A two-dimensional crystal of S1 Se1 Te2 Zr2 in Pm (number of layers: 1) was studied in rVV10, where its cleavage energy equals 0.39 J/m2.
Within r2SCAN+D3(BJ), a two-dimensional crystal of I3 Y1 in R3̄ (number of layers: 1) is found to have a cleavage energy of 0.17 J/m2.
Within vdW-DF2, a two-dimensional crystal of Se4 Sn1 Zr1 in Imm2 (number of layers: 1) is found to have a cleavage energy of 0.24 J/m2.
A two-dimensional crystal of Br1 Ca2 Fe1 O3 in P4/nmm (2 ML) was studied in r2SCAN+rVV10 (remark: not the ground state), where its cleavage energy equals 0.30 J/m2.
Within PET-OMat-S+D3(BJ) (machine-learned potential), a two-dimensional crystal of P1 S4 Sc1 in P1̄ (2 ML) is found to have a cleavage energy of 0.33 J/m2.
Within HSE06+D3, a two-dimensional crystal of Ba1 F1 Sb1 Se2 in P2₁/c (2 ML) is found to have a cleavage energy of 0.24 J/m2.
Within r2SCAN+rVV10, a two-dimensional crystal of Br1 Co1 Se1 in Pmmn (2 ML) is found to have a cleavage energy of 0.30 J/m2.
A two-dimensional crystal of Al1 B3 N2 P2 in Cm (2 ML) was studied in HSE06+D3, where its cleavage energy equals 0.29 J/m2.
A two-dimensional crystal of Br3 In1 in C2/m (2 ML) was studied in PBEsol+D3, where its cleavage energy equals 0.25 J/m2.
A two-dimensional crystal of Cl1 Zr1 in P3̄m1 (2 ML) was studied in r2SCAN+D3(BJ), where its cleavage energy equals 0.33 J/m2.
Within r2SCAN+D3(BJ), a two-dimensional crystal of Hf2 S8 Sn1 V1 in P2/m (number of layers: 1) is found to have a cleavage energy of 0.32 J/m2.
A two-dimensional crystal of Mo1 Te6 V2 in C2/m (number of layers: 1) was studied in r2SCAN+D3(BJ), where its cleavage energy equals 0.45 J/m2.
A two-dimensional crystal of S3 Se1 Sn1 Ti1 in Cm (2 ML) was studied in rVV10, where its cleavage energy equals 0.37 J/m2.
Within r2SCAN+D3(BJ), a two-dimensional crystal of Sb1 Se2 in C2/m (2 ML) is found to have a cleavage energy of 0.36 J/m2.
A sheet of Sb2S2Te in R3m (2 layers) was studied in SevenNet-0+D3(BJ) (machine-learned potential), where its cleavage energy equals 0.42 J/m2.
Within rVV10, a two-dimensional crystal of In1 Sb1 Sn2 Te5 in Cmc2₁ (2 ML) is found to have a cleavage energy of 0.79 J/m2.
Within HSE06+D3, a two-dimensional crystal of I4 Mg1 V1 in P2/m (2 ML) is found to have a cleavage energy of 0.15 J/m2.
Within r2SCAN+D3(BJ), a two-dimensional crystal of Se6 Sn2 Zr1 in R3̄ (number of layers: 1) is found to have a cleavage energy of 0.30 J/m2.
A two-dimensional crystal of Bi1 Br1 Se1 in P3m1 (4 ML) was studied in PET-MAD-S 1.6+D3(BJ) (machine-learned potential), where its cleavage energy equals 0.29 J/m2.
Within r2SCAN+D3(BJ), a two-dimensional crystal of Cr1 S6 Ta2 in C2/m (2 ML) is found to have a cleavage energy of 0.40 J/m2.
A sheet of TlAu3O6 in C2/m (2 layers) was studied in LDA, where its cleavage energy equals 0.61 J/m2.
Within rVV10, a two-dimensional crystal of Te1 Ti1 in P4/nmm (number of layers: 1) is found to have a cleavage energy of 0.53 J/m2.
A two-dimensional crystal of gray As in R3̄m (number of layers: 1) was studied in PET-OMat-S+D3(BJ) (machine-learned potential), where its cleavage energy equals 0.64 J/m2.
A two-dimensional crystal of Hf1 S1 Se1 in Cm (number of layers: 1) was studied in HSE06+D3, where its cleavage energy equals 0.24 J/m2.
Within r2SCAN+D3(BJ), a sheet of TaMnTe2 in P21/c (1 layer) (remark: doubtful) is found to have a cleavage energy of -0.27 J/m2.
A two-dimensional crystal of O2 Sn1 in P3̄m1 (2 ML) was studied in r2SCAN+D3(BJ), where its cleavage energy equals 0.34 J/m2.
Within rVV10, a two-dimensional crystal of Hf3 S4 Se2 in P31m (number of layers: 1) is found to have a cleavage energy of 0.37 J/m2.
Within rVV10, a sheet of Hf2VSnSe8 in P2/m (2 layers) (remark: not the ground state) is found to have a cleavage energy of 0.37 J/m2.
A two-dimensional crystal of Al1 Se1 in P6₃mc (number of layers: 1) was studied in LDA, where its cleavage energy equals 0.13 J/m2.
Within r2SCAN+rVV10, a two-dimensional crystal of F1 O3 P1 Sn1 in P2₁/c (2 ML) is found to have a cleavage energy of 0.36 J/m2.
Within rev-vdW-DF2, a two-dimensional crystal of F2 Np1 O2 in R3̄m (number of layers: 1) is found to have a cleavage energy of 0.15 J/m2.
Within rVV10, a two-dimensional crystal of Se4 Sn1 Ti1 in C2/m (4 ML) is found to have a cleavage energy of 0.43 J/m2.